Simulation summary

compound & system & theory & remark & result \\
\hline
Mo(CO)6 on a Si(100)-(2×1) slab whose dimer atoms each carry one F & adsorbed without dissociation, 0.85/nm² & r²SCAN+rVV10 & not checked against measurements & E$_{ads}$ (negative for stable adsorption) -0.63 eV \\
amorphous Ga$_{2}$O$_{3}$ & O atom (bonded to 3 Ga; 3.85 Å from the defect) at interstitial H (charge +1; as a hydroxyl; nearest metals Ga at 2.5 Å, Ga at 2.5 Å, Ga at 2.7 Å, Ga at 2.9 Å and Ga at 3.1 Å) & r2SCAN & such values missed their lab check; a learned potential made the glass & ¹⁷O quadrupole coupling C_Q (eQV_zz/h) 6.42 MHz; asymmetry parameter of the nuclear quadrupole interaction 0.38 \\
amorphous In-Ga oxide (In:Ga = 2:1) & O atom (bonded to 3 In; 2.92 Å from the defect) at an O vacancy holding one H (charge +1; as H on metal; the missing O was bonded to 2 In and 1 Ga; nearest metals Ga at 2.0 Å, In at 2.1 Å, In at 2.2 Å, In at 3.4 Å and In at 3.6 Å) & HSE06 on r²SCAN geometries & such values missed their lab check; a learned potential made the glass; includes a lasting rearrangement of the glass & ¹⁷O quadrupole coupling C_Q (eQV_zz/h) 5.90 MHz \\
a-Y$_{2}$Si$_{2}$O$_{7}$ & one He atom, deepest energy well in a single cell, centered 2.54 Å from the closest atom of the undisturbed matrix, with a closest contact of 2.54 Å between He and Y & rev-vdW-DF2 on r²SCAN+rVV10 geometries & not checked against measurements; a learned potential made the glass & incorporation energy relative to the isolated gas species (negative if bound) 0.07 eV \\
gas-phase ion-pair formation e⁻ + Y(NHMe)3 → Y(NHMe)2⁺ + NHMe⁻ + e⁻ & - & PBE0-D3(BJ)//ωB97X-D3(BJ) & not checked against measurements & reaction threshold energy from thermochemistry at 0 K 8.63 eV \\
aqueous oxidation of the Si-Si bond of Si(OH)3-SiH2BH3⁻ (a cluster model of boron-doped silicon) by HO2⁻ & 1 M etchant, +3 explicit H2O, multi-step oxidation & ωB97M-V/SMD//B3LYP-D4 & this method missed its lab check; continuum solvation is poor at so high a charge & in vacuo electronic energy contribution to the free energy of activation at 25 °C 189.8 kJ/mol; continuum solvation component of the Gibbs free energy barrier at 25 °C -210.3 kJ/mol; zero-point vibrational energy (ZPVE) contribution to the Gibbs energy of activation at 25 °C 14.9 kJ/mol; thermal enthalpy component of the free energy barrier at 25 °C -3.6 kJ/mol; -TΔS term in the Gibbs free energy barrier at 25 °C 61.6 kJ/mol \\
the aqueous cleavage of the Si-O bond of Si(OH)3-OGe(OH)3 (a cluster model of SiGe's oxide) by H3PO4 with H3O⁺ & 3 further explicit waters, etchant at 1 mol/L, its parts already together, associative path & ωB97M-V/C-PCM//B3LYP-D4 & this method missed its lab check; in ωB97M-V/SMD it lies below a neighboring minimum, so is no barrier from that side & activation free energy from the separated reactants to the first transition state (Si–O bond formation) at 25 °C 45.1 kJ/mol; TS3 free energy vs. free reactants (Si-O bond rupture, 25 °C) 65.4 kJ/mol \\
hydroxylated wurtzite ZnO(0001) (5.6 bridging OH/nm²) & O atom (bonded to C, and to 2 Zn of the surface) of intact adsorbed hexafluoroacetylacetone (enol), coverage 0.92 × 10¹⁴ cm⁻² & HSE06 ΔSCF on r²SCAN+rVV10 geometries & its lab check passed, but had no case like this; the slab has an unscreened polarization field; the slab's own field lowers the top's lines by roughly 0.2 eV against the substrate's; a bond of the surface opens & E$_{B}$(O 1s) (adsorbate-free surface E$_{vac}$ = 0, calibrated to one experimental line) 534.39 eV; O 1s core-level shift with respect to the substrate line 1.28 eV \\
GaAs (001) (beta2(2x4) reconstruction, otherwise clean) & reaction AsH3(g) + CH3* → AsH2* + CH4(g) (exchange with a surface group; the molecule's H atom bonds to the surface group's C atom, and the rest of the molecule stays on the surface) at a surface Ga atom at the trench's edge, H on an adjacent As, 2.55 nm² surface cell & transition-state theory on rev-vdW-DF2//r²SCAN+rVV10 & not checked against measurements & log10 of the gas-surface reaction rate in s⁻¹ per free site at a reactant gas pressure of 1 Torr and 400 °C -3.5; log10 of the gas-surface reaction rate in s⁻¹ per free site at a reactant gas pressure of 1 Torr and 550 °C -2.5; log10 of the gas-surface reaction rate in s⁻¹ per free site at a reactant gas pressure of 1 Torr and 700 °C -1.7; log10[k(400 °C)/s⁻¹], starting from the adsorbed state 3.8; log10[k(550 °C)/s⁻¹], starting from the adsorbed state 5.3; log10[k(700 °C)/s⁻¹], starting from the adsorbed state 6.3 \\
clean monoclinic HfO$_{2}$(001) surface & O atom (bonded to H and O; donating an H bond to O) of intact adsorbed H2O2, coverage 0.95 × 10¹⁴ cm⁻² & PBEsol ΔSCF on r²SCAN+rVV10 geometries & not checked against measurements; the surface is metastable, as it has a lower form; at best metastable, as a reacted form is lower; a bond of the surface opens; less sure, as electrons probably drifted into a level that the hole pulls down & shift in oxygen 1s binding energy from that of oxygen bonded to hydrogen and oxygen in H$_{2}$O$_{2}$ vapor -1.81 eV \\
GaAlAs$_{2}$ (P-4m2) doped with silicon to 6.8×10²⁰ cm⁻³ (6.25% of the aluminum sites) & ordered alloy, neutral dopants in a periodic supercell, undoped r2SCAN lattice parameters, without SOC & LAK on r²SCAN geometries & not checked against measurements; the sampled k-points may miss some valleys & Fermi level relative to the conduction band minimum of the undoped host at the same electron concentration with a jellium background 0.388 eV \\
reaction Al(CH3)3* → Al(CH3)2* + CH3* on Al/Ni-terminated NiAl(110) precovered with 3.0 Me-amd per nm² & 1.64 nm² cell, Me-amd: N,N'-dimethylacetamidinate & rev-vdW-DF2 & this method missed its lab check on clean surfaces' barriers; the saddle has no imaginary mode on a rigid slab & E$_{a}$ from the adsorbed reactant 1.10 eV; activation barrier for the back reaction starting from separately adsorbed products 1.17 eV; apparent activation energy relative to the gas-phase reactant 0.66 eV \\